According to HSE06, W substituting for Cr in CrPO5 (space group Cc) (1 in 4) has a calculated widest gap near the Fermi level of 2.315 eV, a calculated gap between filled and empty levels of 2.315 eV, a net spin moment of the cell of 4 μB and a largest spin moment on one atom of 1.670 μB.

At the HSE06 level, the point defect V_Ge× in a sheet of As₂Ge₂Sr (periodic cell with 35 atoms) shows a calculated widest gap near the Fermi level of 0.635 eV.